First-principles data

At the r²SCAN level, VSnO4 in #26 shows a largest spin moment on one atom of 0.888 μB.